lithium gallium oxide (#122), (110) surface plane, film 6.3 angstroms in thickness; HISS; E_vac − E_CBM 2.73 eV
InGa4As3Sb2 (R3m), (11-20) surface, 6.3 Å film; SG4; E_vac − E_CBM 4.53 eV
K₂HF (#166), (101̄0) surface plane, film 6.7 angstroms in thickness; WC; E_vac − E_CBM 1.47 eV
Pb₄SnSe₅ (#12), (100) surface plane, film 18.6 angstroms in thickness; r²SCAN-L; E_vac − E_CBM 3.74 eV
Ga₄N₂PAs (#8), (010) surface plane, film 5.3 angstroms in thickness; DFT-r2SCAN; E_vac − E_CBM 4.37 eV
Sn₃GeO₈ (#71), (010) surface plane, film 9.9 angstroms in thickness; rSCAN; E_vac − E_CBM 6.62 eV
La₂CoNiO₆ (#148), (112̄0) surface plane, film 5.4 angstroms in thickness; DFT-HSE06 (remark: doubtful); E_vac − E_CBM 5.56 eV
InGa₃Se₃S, zinc dopant on a gallium site (next to 1 In, 1 S and 2 Se) in a sheet, 1 out of 12; DFT-r2SCAN (remark: doubtful); E_vac − E_CBM 5.49 eV
MgCdZnTe₃ (#44), (010) surface plane, film 8.9 angstroms in thickness; DFT-r2SCAN; E_vac − E_CBM 3.41 eV
ZrSn₂S₆ (#162), freestanding sheet, 2L; r²SCAN+D3(BJ); E_vac − E_CBM 5.84 eV
Ca₂BiF (#129), (001) surface plane, film 8.8 angstroms in thickness; DFT-PBEsol; E_vac − E_CBM 2.55 eV
RhTeBr (#11), freestanding sheet, 4L; EV93; E_vac − E_CBM 4.93 eV
cesium bromide, (101̄0)-oriented slab, thickness of about 13 Å, with substitution of the outermost Cs by K; HSEsol; E_vac − E_CBM 1.16 eV
radium oxide (#194), (112̄0) surface plane, film 15.5 angstroms in thickness; r²SCAN+SOC; E_vac − E_CBM 0.79 eV
FrZnAs (#187), (112̄0) surface plane, film 8.5 angstroms in thickness; DFT-r2SCAN; E_vac − E_CBM 1.99 eV
In₄AlSb₅ (#119), (100) surface plane, film 9.1 angstroms in thickness; DFT-r2SCAN; E_vac − E_CBM 3.82 eV
NaAsS2 (C2/c), (001) surface, 8.2 Å film; vdW-DF2; E_vac − E_CBM 4.19 eV
aluminium oxychloride (#29), freestanding sheet, layer number N = 1; DFT (LDA); E_vac − E_CBM 3.95 eV
Bi₃SbS₆ (#36), (100) surface plane, film 10.9 angstroms in thickness; N12 (remark: doubtful: the cells may differ in a second way, such as a distortion that only some of them made, so their differences needn't come from the stated change); E_vac − E_CBM 3.22 eV
MgMnBi₂S₄Cl₂ (#12), (010) surface plane, film 5.7 angstroms in thickness; r²SCAN+rVV10 (remark: not the ground state); E_vac − E_CBM 4.37 eV
Sc₂Ge₂Se₅ (#8), (010) surface plane, film 10.9 angstroms in thickness; DFT-PBEsol; E_vac − E_CBM 3.76 eV
In₂ZrSe₃ (#11), freestanding sheet, 2L; DFT (LDA); E_vac − E_CBM 4.19 eV
rock salt silver(I) bromide (#225), (110) surface plane, film 14.0 angstroms in thickness; DFT-PBEsol; E_vac − E_CBM 4.77 eV [measured: AgBr (Fm-3m): electron affinity = 3.5 eV (p-type)]
CuIn₂Se₃Cl (#8), (010) surface plane, film 10.2 angstroms in thickness; r²SCAN+D3(BJ)-ATM; E_vac − E_CBM 4.46 eV